Simulation summary

| formula | space group | system | theory | remark | result |
|---|---|---|---|---|---|
| NaC₉H₇O₇ | P-1 | -1.5% strain applied along the [001] axis | HSE06 | doubtful | hole mass (harmonic mean over directions) 2.390 m_e |
| C₁₄H₄Br₆N₄ | P-1 | - | rVV10 | - | volume 14.9 Å³/atom |